Calculated properties

| crystal | case | method | remark | bulk stress σxx at the same strain (x along the 4.96 Å in-plane cell edge, tension positive) [GPa] | in-plane stress σ orthogonal to the 4.96 Å cell vector (bulk reference at the same strain, + tensile, − compressive) [GPa] | magnitude of the in-plane shear component of the bulk stress tensor at the same strain (x along the 4.96 Å cell vector) [GPa] | surface excess stress parallel to the cell edge of length 4.96 Å (positive values indicate tension) [N/m] | surface stress in the in-plane direction orthogonal to the 4.96 Å edge of the surface cell (positive values tensile) [N/m] | magnitude of the surface shear stress along the 4.96 Å cell edge [N/m] |
|---|---|---|---|---|---|---|---|---|---|
| free-standing Hf0.5Zr0.5O2 slab (parent phase: polar orthorhombic Pca21, orientation: (100), cation layers: 6) | polar c axis, alternating Hf and Zr planes, under -1.5% biaxial strain, clean surfaces | r²SCAN+rVV10 | not checked against measurements | -6.33 | -6.46 | 0.02 | 0.73 | 0.46 | 5.40 |